First-principles data

HSE12s run on URe2 [Cmcm], +3% equibiaxial strain in (001) finished: computed bandgap = 0.00 eV
HSE06 run on PbHg2ZnTe4 [R3m] finished: computed bandgap = 0.00 eV
PBEsol+SOC run on TiCuAg3Al [Amm2] finished: computed bandgap = 0.00 eV
r2SCAN+D3(BJ) run on WMo2Se6 [P-6m2] finished: computed bandgap = 1.06 eV